Computed values

Compound	Space group	Method	Result
ZrV6Ge6	P6/mmm	r2SCAN meta-GGA	Im ε_inter at ħω = 3 eV 15; Im ε_inter at ħω = 5 eV 15
RbAg2TiF8	P-1	r2SCAN meta-GGA	density of states effective mass for electrons 6.1 m_e; effective conduction band density of states (300 K) 3.8e+20 per cm³; energy separation to the next conduction band of the same spin 2.20 eV; energy distance to the bottom of the conduction band of opposite spin 2.27 eV; mh* 8.7 m_e; hole DOS mass mdh 6.3 m_e
Ca2RuP4	Pbca	r2SCAN meta-GGA	formation energy per atom -0.96 eV atom⁻¹
Ta2RhC	R-3m	r2SCAN meta-GGA	minimum tantalum–carbon bond distance d_min 2.17 Å; minimum tantalum–rhodium bond distance d_min 2.77 Å
BaAlRuO6	P312	r2SCAN meta-GGA	energy above the convex hull 95 meV atom⁻¹; cohesive energy (E_coh) 5.26 eV atom⁻¹; mass per unit volume 4.77 g/cm³
CuPuF5	C2/c	r2SCAN meta-GGA	DOS at the Fermi level (SOC included) 0.87 per eV per atom
LaCe3Pr2N6	C2/m	r2SCAN meta-GGA	minimum cerium–nitrogen bond distance d_min 2.50 Å; minimum praseodymium–nitrogen bond distance d_min 2.62 Å; minimum lanthanum–nitrogen bond distance d_min 2.64 Å
Ca3Pt8Au	R3m	r2SCAN meta-GGA	ρ × λ (worst axis) 14.2 ×10⁻¹⁶ Ω m²
AcCO	C2/m	r2SCAN meta-GGA	O quadrupolar coupling constant CQ (absolute value) 0.374 MHz; highest zero-field quadrupole resonance frequency of the O nuclei 0.110 MHz
SrFeZnGa2	P4/mmm	r2SCAN meta-GGA	average atomic basin volume of strontium from Bader analysis 19.5 Å³; average atomic basin volume of iron from Bader analysis 15.2 Å³; average atomic basin volume of zinc from Bader analysis 21.1 Å³; average atomic basin volume of gallium from Bader analysis 23.2 Å³
Ba3Pd2Sb4	C2/m	r²SCAN+rVV10	mean atomic volume 31.2 A^3/atom
AgCuCrF6	C2/c	r²SCAN+U	formation energy per atom -2.22 eV atom⁻¹
MgNi2(PO4)2	C2/c	r²SCAN+U	Bader partial charge averaged over Mg sites 1.79 e; Bader partial charge averaged over Ni sites 1.40 e; Bader partial charge averaged over P sites 3.88 e; Bader partial charge averaged over O sites -1.54 e
HfZr2Ni4Ge4	Immm	r2SCAN meta-GGA	average atomic basin volume of hafnium from Bader analysis 14.5 Å³; average atomic basin volume of zirconium from Bader analysis 13.5 Å³; average atomic basin volume of nickel from Bader analysis 12.9 Å³; average atomic basin volume of germanium from Bader analysis 17.6 Å³
CsBaHgF6	Imma	r2SCAN meta-GGA	maximum spin moment within an atomic sphere 0.32 μ_B; avg. spin splitting (VBM − 1 eV to VBM) 0.004 eV; avg. spin splitting (CBM to CBM + 1 eV) 0.017 eV; altermagnetic stabilisation energy, min E_other − min EAM 0.4 meV per magnetic atom
YNi2Al	R-3m	r2SCAN meta-GGA	average atomic basin volume of yttrium from Bader analysis 15.8 Å³; average atomic basin volume of nickel from Bader analysis 20.8 Å³; average atomic basin volume of aluminum from Bader analysis 9.4 Å³